Simulation summary

compound, symmetry, system, method, remark, result, measured
SrBiAs, Cmcm, "(001) surface, 6.5 Å film", SG4, doubtful: it includes the strain energy of another functional's geometry, surface energy 0.64 J/m^2, -
Pt2AuSn4, -, "(0001) film, about 9 Å thick (on the ordered crystal's own axes)", r2SCAN, -, density of states within about 0.2 eV of the Fermi energy 0.597 states/eV per atom, -
Sn2Ag2Si3GeTe8, #12, -, r2SCAN, -, average distance from Ge to its 6 nearest neighbors 2.911 Å; average distance from Si to its 6 nearest neighbors 2.905 Å, -
Co2Pt2Ni3, R-3m, "(11-20) surface, 5.2 Å film", r2SCAN, -, mean nearest-neighbour distance 2.406 Å; film thickness (nucleus to nucleus) 4.092 Å; closest atom–atom distance 2.343 Å, -
AgPdSr2, #11, "neutral palladium vacancy (V_Pd), 32-atom cell", HSE03, -, density of states within about 0.4 eV of the Fermi energy 0.454 states/eV per atom, -
V2Pd, P4/nmm, -, r2SCAN, -, density of states within about 0.4 eV of the Fermi energy 0.903 states/eV per atom, -
Fe2LiP2, #69, -, PBEsol, -, cell volume per atom 12.4 Å³/atom, -
LiNbO3-type magnesium metatitanate, -, "substitutional tellurium impurity at the magnesium site (Te_Mg), 1 in 8", PBEsol, -, total spin moment ms of the cell 2 μ_B; maximum atom-resolved spin moment 0.262 μ_B, -
HgCd2S2Te (100), #119, 6.5 Å film, r2SCAN, -, electron affinity χ 4.28 eV, -
AgSnMnTe3, P21/m, "(010) surface, 8.1 Å film", r2SCAN, -, workfunction 4.99 eV, -
Re4YSi2, #136, "substitutional gallium impurity at the silicon site (Ga_Si), 1 in 8", BEEF-vdW, doubtful: it includes the strain energy of another functional's geometry, substitutional energy 1.24 eV, -
Zn2Hg2CdSe5, #8, -, PBE0-1/3, -, calculated largest energy gap near the Fermi level 2.006 eV; calculated gap between the highest occupied and lowest unoccupied levels 2.006 eV, -
Y5Ru2Au, Fmmm, "neutral Y-on-Ru antisite (site 2 of 2), 32-atom cell", r2SCAN, -, mean outward relaxation of the nearest neighbours around the defect 0.226 Å; maximum host-atom displacement 0.358 Å, -
Zn5CdS5Se, #146, "neutral zinc-on-cadmium antisite (Zn_Cd), 48-atom cell", DD-r2SCANH, -, calculated largest energy gap near the Fermi level 3.511 eV; calculated gap between the highest occupied and lowest unoccupied levels 3.511 eV, -
InCuAgY (110), #216, 9.5 Å film, LDA, -, density of states within about 0.2 eV of the Fermi energy 0.605 states/eV per atom, -
Al4Fe5Si (110), #123, 4.0 Å film, HSE06, doubtful, density of states within about 0.2 eV of the Fermi energy 0.177 states/eV per atom, -
Ti3Ni2AgAl15, Cm, -, r2SCAN, -, average distance from Ni to its 6 nearest neighbors 2.515 Å; average distance from Ag to its 6 nearest neighbors 2.611 Å, -
Sn4CuNiCa2 (110), #38, 7.8 Å film, PBEsol, -, surface energy 0.85 J/m^2, -
Si4C (11-20), #166, 3.5 Å film, vdW-DF3-opt2, -, calculated band-gap energy 0.00 eV, "Si0.8C0.2 (alloy, amorphous): band gap = 2.0 eV (film, plasma-deposited from SiH4 and C2H4)"
silicon monotelluride, #36, -, PET-OMat-S+D3(BJ) (machine-learned potential), doubtful: it relaxed to a cell whose proportions differ from the given one's by over 8%, cell volume per atom 26.8 Å³/atom, -
SnAuSc (10-10), #186, 11.8 Å film, PBEsol, -, workfunction 4.64 eV, -
PdNb6Ta5, #71, -, PBEsol, doubtful: it relaxed to a cell whose proportions differ from the given one's by over 8%, density of states within about 0.4 eV of the Fermi energy 1.016 states/eV per atom, -
Ba2WO3F4, Cc, "P substituting for O (site 2 of 3), 1 in 12", MS-PBEl, -, total spin moment ms of the cell 0.999 μ_B; maximum atom-resolved spin moment 0.347 μ_B, -
Zr2MoSi6, C222, "(001) surface, 6.7 Å film", PET-OMat-S (machine-learned potential), -, surface energy 1.41 J/m^2, -